- LiHf3Se6 (P-3m1): r²SCAN+rVV10 b-axis plasma energy ħω_p 3.30 eV, c-axis plasma frequency 0.31 eV, maximum plasma frequency over all directions 3.30 eV